With DFT (PBE), we obtain for a MoHfN2(11-20) slab (space group #187) (4.4 Å film) a surface energy σ of 2.22 J m⁻².
With PBE+D3, we obtain for the (11-20) surface of rhombohedral LaAlO3 (space group R-3c) (5.4 Å film) (remark: doubtful: it includes the strain energy of another functional's geometry) a surface energy σ of 1.51 J m⁻².
Calculations on a ZnHgS2(10-10) slab (space group #186) (10.2 Å film) with DFT (r2SCAN) yield a surface energy σ of 0.35 J m⁻².
With r²SCAN+SOC, we obtain for a GaAuLi2(110) slab (space group #216) (4.4 Å film) (remark: doubtful: it includes the strain energy of another functional's geometry) a surface energy σ of 0.75 J m⁻².
With MACE-MPA-0 (machine-learned potential), we obtain for a CoRuV2Si2(100) slab (space group #31) (5.5 Å film) a surface energy σ of 2.47 J m⁻².
Calculations on an alpha-quartz SiO2(0001) slab (space group #154) (5.5 Å film) with DFT (LDA) (remark: doubtful: it includes the strain energy of another functional's geometry) yield a surface energy σ of 2.49 J m⁻². In experiments on SiO2 (quartz, P3121), the mean surface energy is 0.78 J/m² (powder).
Calculations on a Cu3Ni(11-20) slab (space group #166) (6.2 Å film) with DFT (PBE) (remark: doubtful: it includes the strain energy of another functional's geometry) yield a surface energy σ of 2.13 J m⁻².
With DFT (LDA), we obtain for a Ga2NP(11-20) slab (space group #160) (7.0 Å film) (remark: doubtful: it includes the strain energy of another functional's geometry) a surface energy σ of 0.68 J m⁻².
Calculations on a Sn3SeTe2(10-10) slab (space group #164) (3.8 Å film) with DFT (PBE) (remark: doubtful: it includes the strain energy of another functional's geometry) yield a surface energy σ of 0.43 J m⁻².
Calculations on a Ta2O5(110) slab (space group #65) (7.4 Å film) with SevenNet-l3i5+D3(BJ) (machine-learned potential) yield a surface energy σ of 0.80 J m⁻².
With DFT (PBEsol), we obtain for a V2CSi(11-20) slab (space group #166) (7.2 Å film) a surface energy σ of 2.67 J m⁻².
Calculations on the (10-10) surface of Pb4S3Se (space group R-3m) (6.2 Å film) with DFT (PBE) yield a surface energy σ of 0.37 J m⁻².
Calculations on a HfAlN2F(11-20) slab (space group #187) (11.6 Å film) with DFT (PBE) yield a surface energy σ of 1.12 J m⁻².
Calculations on a SnCdTe2(11-20) slab (space group #166) (6.7 Å film) with WC (remark: doubtful: it includes the strain energy of another functional's geometry) yield a surface energy σ of 0.45 J m⁻².
Calculations on the (010) surface of Ca3MnO4 (space group C2/m) (8.3 Å film) with DFT (PBEsol) yield a surface energy σ of 1.35 J m⁻².
Calculations on a FeNi(100) slab (space group #59) (5.0 Å film) with MEAM (force field) yield a surface energy σ of 2.20 J m⁻².
Calculations on a Si3C(11-20) slab (space group #160) (8.2 Å film) with DFT (PBEsol) yield a surface energy σ of 1.04 J m⁻².
Calculations on a CrB-type CaSi(001) slab (space group #63) (7.8 Å film) with PET-MAD-S 1.6 (machine-learned potential) yield a surface energy σ of 0.94 J m⁻².
Calculations on a Ni2MgO3(10-10) slab (space group #164) (5.1 Å film) with SevenNet-0 (machine-learned potential) yield a surface energy σ of 2.16 J m⁻².
Calculations on a SnMgAs2(11-20) slab (space group #160) (6.5 Å film) with DFT (PBE) yield a surface energy σ of 0.51 J m⁻².
Calculations on the (100) surface of La4N2Se3 (space group Pnnm) (14.4 Å film) with r²SCAN+SOC (remark: doubtful: it includes the strain energy of another functional's geometry) yield a surface energy σ of 1.10 J m⁻².
Calculations on the (110) surface of NaBi (space group P4/mmm) (12.0 Å film) with DFT (PBE) yield a surface energy σ of 0.33 J m⁻².
Calculations on an AlGa2Sb3(010) slab (space group #44) (19.5 Å film) with PBE+D3 (remark: doubtful: it includes the strain energy of another functional's geometry) yield a surface energy σ of 0.61 J m⁻².
Calculations on a B2NP(11-20) slab (space group #160) (5.8 Å film) with PET-OMat-S (machine-learned potential) yield a surface energy σ of -0.04 J m⁻².